Calculated properties

Compound	Symmetry	Theory	Remark	Result
PPtSc	Pnma, No. 62	HSE06 + SOC	-	equilibrium electron-hole pair density of the undoped crystal at 300 K 1.1e+20 cm⁻³; equilibrium electron-hole pair density of the undoped crystal at 600 K 1.4e+20 cm⁻³; equilibrium electron-hole pair density of the undoped crystal at 900 K 1.8e+20 cm⁻³
BiP5	P21/m, No. 11	HSE06 + SOC	-	equilibrium electron-hole pair density of the undoped crystal at 300 K 4.1e+19 cm⁻³; equilibrium electron-hole pair density of the undoped crystal at 600 K 7.6e+19 cm⁻³; equilibrium electron-hole pair density of the undoped crystal at 900 K 1.2e+20 cm⁻³
Ag2SnTeS2	Imm2	HSE06 + SOC	-	equilibrium electron-hole pair density of the undoped crystal at 600 K 1.9e+15 cm⁻³; equilibrium electron-hole pair density of the undoped crystal at 900 K 8.7e+16 cm⁻³
I3NbO	C2, No. 5	HSE06 + SOC	-	equilibrium electron-hole pair density of the undoped crystal at 900 K 7.7e+16 cm⁻³
Ag2GePbS4	Ama2, No. 40	HSE06 + SOC	-	equilibrium electron-hole pair density of the undoped crystal at 900 K 2.2e+15 cm⁻³
CaMg2Sn2Sr	P3m1, No. 156	r²SCAN + SOC	The undoped crystal's own electrons and holes change the coefficient by 10 μV/K or more up to 10²⁰ per cm³ at 300 K, up to 10²⁰ at 600 K and up to 10²⁰ at 900 K, and the second set's often at heavier doping and lower temperature too. Those values, of which some even have their sign reversed, hang on the overlap, and on giving electrons and holes the same relaxation time. r2SCAN can close a real gap. HSE06 gives these bands no gap	equilibrium electron-hole pair density of the undoped crystal at 300 K 1.7e+20 cm⁻³; equilibrium electron-hole pair density of the undoped crystal at 600 K 1.9e+20 cm⁻³; equilibrium electron-hole pair density of the undoped crystal at 900 K 2.2e+20 cm⁻³
ordered Cd0.5Zn0.5O	Pmn21, No. 31	r²SCAN + SOC	The undoped crystal's own electrons and holes change the coefficient by 10 μV/K or more up to 10¹⁹ per cm³ at 600 K and up to 10²⁰ at 900 K, and the second set's often at heavier doping and lower temperature too. Those values, of which some even have their sign reversed, hang on the gap, and on giving electrons and holes the same relaxation time. r2SCAN usually makes a gap too narrow. HSE06 gives these bands a gap of 1.47 eV	equilibrium electron-hole pair density of the undoped crystal at 300 K 6.8e+15 cm⁻³; equilibrium electron-hole pair density of the undoped crystal at 600 K 8.4e+17 cm⁻³; equilibrium electron-hole pair density of the undoped crystal at 900 K 5.5e+18 cm⁻³
AsLaP4	P21/m, No. 11	r²SCAN + SOC	The undoped crystal's own electrons and holes change the coefficient by 10 μV/K or more up to 10¹⁸ per cm³ at 300 K, up to 10¹⁹ at 600 K and up to 10²⁰ at 900 K, and the second set's often at heavier doping and lower temperature too. Those values, of which some even have their sign reversed, hang on the gap, and on giving electrons and holes the same relaxation time. r2SCAN usually makes a gap too narrow. HSE06 gives these bands a gap of 0.63 eV	equilibrium electron-hole pair density of the undoped crystal at 300 K 1.2e+17 cm⁻³; equilibrium electron-hole pair density of the undoped crystal at 600 K 5.2e+18 cm⁻³; equilibrium electron-hole pair density of the undoped crystal at 900 K 2.4e+19 cm⁻³
As4CdIn2Sn	I-42m, No. 121	r²SCAN + SOC	The undoped crystal's own electrons and holes change the coefficient by 10 μV/K or more up to 10¹⁹ per cm³ at 300 K, up to 10¹⁹ at 600 K and up to 10²⁰ at 900 K, and the second set's often at heavier doping and lower temperature too. Those values, of which some even have their sign reversed, hang on the gap, and on giving electrons and holes the same relaxation time. r2SCAN usually makes a gap too narrow. HSE06 gives these bands a gap of 0.30 eV	equilibrium electron-hole pair density of the undoped crystal at 300 K 2.5e+17 cm⁻³; equilibrium electron-hole pair density of the undoped crystal at 600 K 1.3e+18 cm⁻³; equilibrium electron-hole pair density of the undoped crystal at 900 K 3.8e+18 cm⁻³
defect chalcopyrite CdIn2Te4	I-4, No. 82	HSE06 + SOC	-	equilibrium electron-hole pair density of the undoped crystal at 900 K 3.5e+15 cm⁻³
As2Hf	Pnma, No. 62	r²SCAN + SOC	The undoped crystal's own electrons and holes change the coefficient by 10 μV/K or more up to 10²⁰ per cm³ at 300 K, up to 10²⁰ at 600 K and up to 10²¹ at 900 K, and the second set's often at heavier doping and lower temperature too. Those values, of which some even have their sign reversed, hang on the overlap, and on giving electrons and holes the same relaxation time. r2SCAN can close a real gap	equilibrium electron-hole pair density of the undoped crystal at 300 K 2.5e+20 cm⁻³; equilibrium electron-hole pair density of the undoped crystal at 600 K 3e+20 cm⁻³; equilibrium electron-hole pair density of the undoped crystal at 900 K 3.7e+20 cm⁻³
BiOS	I4/mmm, No. 139	r²SCAN + SOC	The undoped crystal's own electrons and holes change the coefficient by 10 μV/K or more up to 10¹⁹ per cm³ at 600 K and up to 10²⁰ at 900 K, and the second set's often at heavier doping and lower temperature too. Those values hang on the gap, and on giving electrons and holes the same relaxation time. r2SCAN usually makes a gap too narrow. HSE06 gives these bands a gap of 0.92 eV	equilibrium electron-hole pair density of the undoped crystal at 300 K 2.8e+15 cm⁻³; equilibrium electron-hole pair density of the undoped crystal at 600 K 9.9e+17 cm⁻³; equilibrium electron-hole pair density of the undoped crystal at 900 K 8.5e+18 cm⁻³
Sr3Ge2N2	P21/m	r²SCAN + SOC	The undoped crystal's own electrons and holes change the coefficient by 10 μV/K or more up to 10²¹ per cm³ at 300 K, up to 10²¹ at 600 K and up to 10²¹ at 900 K, and the second set's often at heavier doping and lower temperature too. Those values, of which some even have their sign reversed, hang on the overlap, and on giving electrons and holes the same relaxation time. r2SCAN can close a real gap. HSE06 gives these bands no gap	equilibrium electron-hole pair density of the undoped crystal at 300 K 3.7e+21 cm⁻³; equilibrium electron-hole pair density of the undoped crystal at 600 K 3.6e+21 cm⁻³; equilibrium electron-hole pair density of the undoped crystal at 900 K 3.6e+21 cm⁻³
ordered In1.5Ga0.5O3	Cmc21, No. 36	r²SCAN + SOC	The undoped crystal's own electrons and holes change the coefficient by 10 μV/K or more up to 10¹⁸ per cm³ at 900 K, and the second set's often at heavier doping and lower temperature too. Those values hang on the gap, and on giving electrons and holes the same relaxation time. r2SCAN usually makes a gap too narrow. HSE06 gives these bands a gap of 2.24 eV	equilibrium electron-hole pair density of the undoped crystal at 900 K 2.3e+16 cm⁻³
monoclinic Ag2CO3	-	HSE06 + SOC	-	equilibrium electron-hole pair density of the undoped crystal at 900 K 1.4e+15 cm⁻³
BaP10	Cmc21, No. 36	r²SCAN + SOC	-	equilibrium electron-hole pair density of the undoped crystal at 900 K 5.6e+16 cm⁻³